Within PBEsol, tetragonal Nb2ZrTiO8 (I4/mmm, tetragonal) (remark: doubtful: the cell and its end members may not have kept one structure) is found to have a ΔH_mix relative to NbZrO4 (P4/mmm) and NbTiO4 (P4/mmm) of 3.729 meV per atom.
Within PET-OMat-S (machine-learned potential), orthorhombic Fe3NiP2 (Pmn21, orthorhombic) is found to have a lowest Γ-point phonon frequency excluding acoustic modes (imaginary reported as negative) of 125.1 cm⁻¹.
Within LDA, a neutral S interstitial in TiSnS3Se (P3m1) (24-atom cell, from the pure elements) (remark: doubtful: it includes the strain energy of another functional's geometry) is found to have a formation energy E_f of 1.12 eV.
Within PET-OMat-S (machine-learned potential), a P substitutional on S (P_S) (next to 1 Sn and 2 Zr) in orthorhombic ZrSnS4 (Imma, orthorhombic) (site fraction 1/16) is found to have a ΔE_sub of 2.34 eV.